Calculated properties

| compound | symmetry | method | calculated density [g cm⁻³] | formation energy ΔEcp relative to the most competing phases [meV/atom] | cohesive energy Ec [eV atom⁻¹] |
|---|---|---|---|---|---|
| Cl1 Mn1 S2 Sb1 | Pnma | r²SCAN+rVV10 | 4.22 | -29 | 3.65 |